Compound & Symmetry & Case & Theory & Remark & Result \\
\hline
Na2RbSe4Ta & I-42m & (100) face, 7.5-Å-thick slab & GGA-PBEsol & - & surface energy σ 0.17 J/m² \\
Au2Nb & P6/mmm & - & PET-OMat-S (machine-learned potential) & - & formation energy -0.16 eV per atom \\
Mg2PbS3 & P-3m1 & (11-20) face, 9.5-Å-thick slab & GGA-PBEsol & - & ionization potential 4.49 eV \\
AgKSe & P4/nmm & (100) face, 8.9-Å-thick slab & TM & - & electron affinity χ 2.79 eV \\
CoNbSi2Ti & C2/m & - & r²SCAN+rVV10 & - & DOS near E_F (about ±0.4 eV) 0.572 states/eV per atom \\
Ba2GaInO5 & Ima2 & Cd incorporated on the Ga sublattice, site fraction 1/4 & WC & doubtful: it includes the strain energy of another functional's geometry & energy of substitution 3.84 eV \\
Al2ScSi2 & P-3m1 & (0001) face, 12.3-Å-thick slab & GGA-PBEsol & - & vacuum work function 4.20 eV \\
CoH6K2Mg & P-3 & neutral H-site vacancy, supercell size: 30 atoms & r²SCAN & - & average displacement of first-nearest-neighbor atoms away from the defect site 0.118 Å; maximum host-atom displacement Δr_max 0.177 Å \\